- Al2CS (#166), neutral S_Al center, cell size N_atoms = 28: PBEsol density of states within about 0.4 eV of the Fermi level 0.094 states/eV per atom
- Pt3Pd3SiGe2 (#174): PBEsol density of states within about 0.4 eV of the Fermi level 0.205 states/eV per atom, energy of mixing from PtPdSi and PtPdGe in the P-62m structure 7.759 meV/atom
- CoNi2Si6 (#164), Mn_Co center, site fraction 1/4: PBE (remark: doubtful) density of states within about 0.4 eV of the Fermi level 0.258 states/eV per atom
- MgIn (#38): PBEsol density of states within about 0.4 eV of the Fermi level 0.436 states/eV per atom
- ZrTa4C5 (#87), neutral V_C center (next to 4 Ta and 2 Zr), cell size N_atoms = 30: vdW-DF-cx density of states within about 0.4 eV of the Fermi level 0.326 states/eV per atom
- WSiC2 (#160), B_C center (4-fold site), site fraction 1/14: vdW-DF-cx density of states within about 0.4 eV of the Fermi level 0.390 states/eV per atom
- Cu4TiP2As2 (#123), Ge_P center (4-fold site), site fraction 1/8: PBEsol density of states within about 0.4 eV of the Fermi level 0.542 states/eV per atom
- TiVO4 (Cmmm): PBEsol (remark: doubtful: the average over energy may be far from the value at the Fermi level itself, and can even change the other way) density of states within about 0.4 eV of the Fermi level 0.432 states/eV per atom, spin polarisation near the Fermi level 86.29 %
- Ru3Rh (P-6m2), neutral Ru-on-Rh antisite, 36-atom cell: PBE density of states within about 0.4 eV of the Fermi level 0.920 states/eV per atom
- V2CO2, Sc_V center in a sheet, site fraction 1/8: LDA density of states within about 0.4 eV of the Fermi level 0.566 states/eV per atom, spin polarisation near the Fermi level 23.38 %, net spin moment of the cell 2.429 μB, largest spin moment on one atom 0.539 μB
- Co5Ag2 (C2/m): r²SCAN+rVV10 density of states within about 0.4 eV of the Fermi level 0.780 states/eV per atom, spin polarisation near the Fermi level -65.93 %, largest spin moment on one atom 2.031 μB
- Pt2Sn3 (#194): r2SCAN density of states within about 0.4 eV of the Fermi level 0.302 states/eV per atom
- Ru2RhNiAl4 (#25), neutral V_Rh center, cell size N_atoms = 32: PBEsol density of states within about 0.4 eV of the Fermi level 0.379 states/eV per atom
- Ni2SbTe2 (#194), Mn_Ni center, with 8.33% manganese: LDA density of states within about 0.4 eV of the Fermi level 0.555 states/eV per atom, spin polarisation near the Fermi level -0.85 %, net spin moment of the cell 3.105 μB, largest spin moment on one atom 3.331 μB
- O3-NaTiO2 (#166), neutral Ti_Na center, cell size N_atoms = 28: PBE density of states within about 0.4 eV of the Fermi level 0.409 states/eV per atom, spin polarisation near the Fermi level 27.96 %, largest spin moment on one atom 0.491 μB
- CaPd2As2 (P4/mmm): LDA density of states within about 0.4 eV of the Fermi level 0.441 states/eV per atom